| formula | space group | system | method | result |
|---|---|---|---|---|
| Sc5TiAs6 | C2/m | (010) surface, 11.4 Å film | DFT (r2SCAN) | mean nearest-neighbour distance 2.642 Å; z_max − z_min of the slab's atomic positions 9.745 Å; closest atom–atom distance 2.578 Å |
| monoclinic ScBi₃O₆ | P2₁/c | (010) face, 6.2 Å slab | hybrid DFT (HSE06) | mean nearest-neighbour distance 2.047 Å; z_max − z_min of the slab's atomic positions 5.058 Å; closest atom–atom distance 1.903 Å |
| tetragonal UCoP₂ | P4/nmm | (100) face, 7.3 Å slab | DFT-PBEsol | mean nearest-neighbour distance 2.406 Å; z_max − z_min of the slab's atomic positions 5.643 Å; closest atom–atom distance 2.187 Å |
| hexagonal Zr₂Co₃Al | P6₃/mmc | (101̄0) face, 13.1 Å slab | DFT (r2SCAN) | mean nearest-neighbour distance 2.505 Å; z_max − z_min of the slab's atomic positions 11.71 Å; closest atom–atom distance 2.281 Å |
| tetragonal LaCoGe₃ | I4mm | (100) face, 8.6 Å slab | DFT (r2SCAN) | mean nearest-neighbour distance 2.473 Å; z_max − z_min of the slab's atomic positions 6.677 Å; closest atom–atom distance 2.249 Å |
| tetragonal Hg₂SeTe | I4̄2d | (110) face, 4.5 Å slab | DFT (r2SCAN) | mean nearest-neighbour distance 2.650 Å; z_max − z_min of the slab's atomic positions 2.980 Å; closest atom–atom distance 2.597 Å |
| Y₃Co₂ | - | (0001) film, ca. 12 Å thick, outermost yttrium exchanged for erbium | DFT-PBEsol | mean nearest-neighbour distance 2.747 Å; separation of the outermost nuclei along the surface normal 9.700 Å; distance from a substituent to the closest unsubstituted atom of the slab 2.805 Å |
| tetragonal K₂CdGeO₄ | I4̄ | (100) face, 5.9 Å slab | DFT (r2SCAN) | mean nearest-neighbour distance 2.035 Å; z_max − z_min of the slab's atomic positions 4.607 Å; closest atom–atom distance 1.755 Å |
| hexagonal Ta₃TeI₇ | P6₃mc | sheet, number of layers: 1 | r2SCAN+D3(BJ) | mean nearest-neighbour distance 2.811 Å; separation of the outermost nuclei along the surface normal 3.978 Å; cell parameter a 7.633 Å |
| tetragonal Ca₅Mg₄Y | P4/mmm | (101) face, 7.6 Å slab | DFT (r2SCAN) | mean nearest-neighbour distance 3.440 Å; z_max − z_min of the slab's atomic positions 7.534 Å; closest atom–atom distance 3.305 Å |
| tetragonal Sc₅PdGa₄ | P4/mmm | (110) face, 9.4 Å slab | DFT (r2SCAN) | mean nearest-neighbour distance 2.833 Å; z_max − z_min of the slab's atomic positions 7.329 Å; closest atom–atom distance 2.634 Å |
| UB12 | Fm-3m | (001) surface, 11.1 Å film | DFT (r2SCAN) | mean nearest-neighbour distance 1.752 Å; z_max − z_min of the slab's atomic positions 9.558 Å; closest atom–atom distance 1.619 Å |
| PtAg₃Zn₄ | - | (110) film, ca. 8 Å thick, outermost silver exchanged for indium | DFT-PBEsol | mean nearest-neighbour distance 2.669 Å; separation of the outermost nuclei along the surface normal 7.294 Å; distance from a substituent to the closest unsubstituted atom of the slab 2.810 Å |
| TiNbNi₂Zn₂ | - | (10-10) film, ca. 15 Å thick, outermost nickel exchanged for palladium | DFT-PBEsol | mean nearest-neighbour distance 2.482 Å; separation of the outermost nuclei along the surface normal 13.73 Å; distance from a substituent to the closest unsubstituted atom of the slab 2.519 Å |
| trigonal La₆RhCo₂ | P3̄1m | (112̄0) face, 7.0 Å slab | DFT (r2SCAN) | mean nearest-neighbour distance 2.537 Å; z_max − z_min of the slab's atomic positions 5.301 Å; closest atom–atom distance 2.268 Å |
| Zn5SeTe4 | Cm | (010) surface, 8.5 Å film | DFT (r2SCAN) | mean nearest-neighbour distance 2.527 Å; z_max − z_min of the slab's atomic positions 6.934 Å; closest atom–atom distance 2.396 Å |
| tetragonal Sc₂Ti₂Sn₂N | I4/mmm | (001) face, 22.1 Å slab | DFT (r2SCAN) | mean nearest-neighbour distance 2.391 Å; z_max − z_min of the slab's atomic positions 19.37 Å; closest atom–atom distance 2.087 Å |
| tetragonal Cr₂Rh₃ | I4/mmm | (001) face, 9.1 Å slab | DFT (r2SCAN) | mean nearest-neighbour distance 2.523 Å; z_max − z_min of the slab's atomic positions 6.961 Å; closest atom–atom distance 2.500 Å |
| ZrBi | P213 | (001) surface, 8.6 Å film | DFT (r2SCAN) | mean nearest-neighbour distance 2.963 Å; z_max − z_min of the slab's atomic positions 7.451 Å; closest atom–atom distance 2.935 Å |
| monoclinic LaNiO₃ | C2/c | (010) face, 10.9 Å slab | DFT-PBEsol | mean nearest-neighbour distance 1.984 Å; z_max − z_min of the slab's atomic positions 10.15 Å; closest atom–atom distance 1.831 Å |
| tetragonal Y₄BiTe₃ | I4/mmm | (100) face, 12.2 Å slab | DFT (r2SCAN) | mean nearest-neighbour distance 3.069 Å; z_max − z_min of the slab's atomic positions 10.19 Å; closest atom–atom distance 3.015 Å |
| tetragonal BaSr₂CaSb₂O | I4mm | (100) face, 12.3 Å slab | DFT (r2SCAN) | mean nearest-neighbour distance 2.784 Å; z_max − z_min of the slab's atomic positions 10.58 Å; closest atom–atom distance 2.261 Å |
| In2SnS | I-42d | (110) surface, 8.8 Å film | DFT (r2SCAN) | mean nearest-neighbour distance 2.652 Å; z_max − z_min of the slab's atomic positions 7.718 Å; closest atom–atom distance 2.562 Å |
| SrMgCu2Zn2 | P-3m1 | (11-20) surface, 4.3 Å film | DFT (r2SCAN) | mean nearest-neighbour distance 2.594 Å; z_max − z_min of the slab's atomic positions 2.716 Å; closest atom–atom distance 2.428 Å |